GdMo16O44 (R-3, rhombohedral) by r²SCAN (remark: the magnetic order is undecided) => maximum local magnetic moment 6.87 Bohr magnetons, μ_0M_s 0.10 T, Fermi-level spin polarization magnitude 86 %, ferromagnetic stabilization energy relative to the lowest competing magnetic order 0.0 meV per magnetic atom